crystal & system & theory & remark & average defect-induced change in the initial-state O 1s binding energy of the same atoms [eV] \\
\hline
low-density amorphous InGaZnO$_{4}$ (5.24 g/cm³) & 9 O atoms (those within 4 Å of the defect) at interstitial H (charge -1; as H on metal; nearest metals Ga at 1.6 Å, Zn at 3.1 Å, Zn at 3.2 Å, Ga at 3.2 Å and Zn at 3.3 Å) & r²SCAN & not checked against measurements; a learned potential made the glass; usually not the lowest form at this charge; without the cell's charged background, about 0.2 eV higher per unit of positive charge & -0.14 \\